Within r2SCAN, MoTeO6 [R-3] is found to have an energy above competing phases of 56 meV/atom.
Within r²SCAN+U, Cu2ZnNiO4 [P4122] is found to have an energy above competing phases of 73 meV/atom.
HfTiO4 [C2/c] was studied in r2SCAN, where its energy above competing phases equals 6 meV/atom.
Y7ZrW4N16 [P-1] was studied in r2SCAN, where its energy above competing phases equals 22 meV/atom.
Cs2W3Mo3Se3S3 [P-6] was studied in r²SCAN+rVV10, where its energy above competing phases equals 31 meV/atom.